Cu3TaTe4 in P-43m, P substituting for Te, 1 in 16 by DFT (PBEsol) → calculated widest gap near the Fermi level 0.937 eV, calculated gap between filled and empty levels 0.000 eV
Be3ZnCd2Se3Te3 in P31m by DFT (PBEsol) → formation energy -0.48 eV/atom
PtNi3Al4 in I4/mmm, neutral Ni-on-Pt antisite, 32-atom cell by DFT-LDA → density of states within about 0.4 eV of the Fermi level 0.420 states/eV per atom
YSc4AlN6 in #156 by HSE06 hybrid DFT → formation energy -1.87 eV/atom
TiCo4Ni4 in #139 by EAM (force field) → elastic constant C44 100.2 GPa, highest zone-centre vibration of the computed cell 315.3 cm⁻¹, energy of mixing from TiNi8 and TiCo8 in the I4/mmm structure 1.402 meV/atom, Poisson's ratio (Hill average) 0.324, longitudinal speed of sound in a polycrystal 5.542 km/s, transverse speed of sound in a polycrystal 2.828 km/s
AgCu8 in I4/mmm by r2SCAN meta-GGA → lattice constant a 2.629 Å, lattice constant c 31.58 Å
SrZnO2 in #62, (100)-oriented surface, 8.7 Å film by HSE06 hybrid DFT → ionization potential 5.93 eV
Sr2SiO4 in #70, (001)-oriented surface, 9.7 Å film by HSE06 hybrid DFT → calculated smallest direct gap 4.971 eV
Y3Cu3Sb4 in I-43d, As substituting for Sb, 1 in 16 by HSE06 hybrid DFT → calculated widest gap near the Fermi level 0.661 eV, calculated gap between filled and empty levels 0.661 eV
Cs5AgBr4 in I4/mmm, (110) surface, 14.5 Å film by r2SCAN meta-GGA → ionization potential 3.64 eV
Tl2Cu2HfSe4 in #12, (010)-oriented surface, 7.7 Å film by HSE06 hybrid DFT → electron affinity 3.77 eV
Pd2Te, film with its surfaces parallel to the (001) planes, about 12 Å thick, with Pt for the outermost Pd by r2SCAN meta-GGA → density of states within about 0.2 eV of the Fermi level 0.428 states/eV per atom
Sr4BiBr5 in #12 by DD-PBE0 → calculated widest gap near the Fermi level 2.679 eV, calculated gap between filled and empty levels 2.679 eV
Ca2HgI4 in #166, two-dimensional (2D) nanosheet, 1 layer by SCAN+rVV10 → formation energy -1.70 eV/atom
Zr2TiGe2 in P4/mbm by MS1 → calculated band gap 0.00 eV
Ga2SeS in #6, two-dimensional (2D) nanosheet, 1 layer by r²SCAN+D3(BJ) → cleavage energy 0.27 J/m2
La3RuSn in #11, (010)-oriented surface, 3.6 Å film by EV93 → density of states within about 0.2 eV of the Fermi level 1.270 states/eV per atom
Pd10AgAu in #123 by r2SCAN meta-GGA → lattice constant a 2.780 Å, lattice constant c 11.89 Å, density 12.38 g/cm³, mean distance to the nearest neighbour 2.764 Å, mean distance from Au to its 12 nearest neighbours 2.825 Å, mean distance from Ag to its 12 nearest neighbours 2.825 Å
InGaMgO4 in #160, neutral In on the Ga site (In_Ga), 28-atom cell, from the pure elements by r2SCAN meta-GGA → formation energy 1.38 eV
Ca2Pd3Pt3Al4 in #65 by DFT (PBEsol) (remark: doubtful) → density of states within about 0.4 eV of the Fermi level 0.269 states/eV per atom
EuH2C2O6 in #38, B incorporated on the C sublattice (B_C) (site 1 of 3), 1 in 8 by DFT (PBEsol) → substitution energy -1.47 eV
Bi2OS2, two-dimensional (2D) nanosheet by HISS → ionization potential 6.18 eV
Zr3CoBi in P21/m, (100) surface, 13.5 Å film by HSEsol → calculated band gap 0.00 eV
orthorhombic LaInO3 by HSE06@PBE → calculated band gap 4.25 eV
La4Pd3PtSi4 in #5 by MACE-MPA-0 (machine-learned potential) → shear modulus (Hill average) 24.98 GPa, Young's modulus (Hill average) 67.75 GPa, highest zone-centre vibration of the computed cell 282.6 cm⁻¹, energy of mixing from LaPdSi and LaPtSi in the I41md structure -0.779 meV/atom, Poisson's ratio (Hill average) 0.356, longitudinal speed of sound in a polycrystal 3.934 km/s
Cs3KIn6 in #119 by r2SCAN meta-GGA (remark: doubtful: it includes the strain energy of another functional's geometry) → energy of mixing from Cs2In3 and K2In3 in the I4/mmm structure 4.331 meV/atom
YAu in Cmcm, (100) surface, 9.2 Å film by HSE06 hybrid DFT → calculated band gap 0.00 eV
CsCl-type ZrCo, (110)-oriented surface, 6.7 Å film by r2SCAN meta-GGA (remark: not the ground state) → work function 3.94 eV
BaSrBi2Cu2S6 in #38 by optPBE-vdW → median energy of the optical transitions 4.132 eV
Rh4Ni in I4/mmm, (001) surface, 18.2 Å film by r²SCAN+rVV10 → work function 5.25 eV
Ta4W in #87, (100)-oriented surface, 10.9 Å film by rVV10 → density of states within about 0.2 eV of the Fermi level 1.050 states/eV per atom
Rb2VAs2 in #72, Bi incorporated on the vanadium sublattice (Bi_V), 1 in 6 by DFT-LDA → net spin moment of the cell 4 μB, largest spin moment on one atom 1.514 μB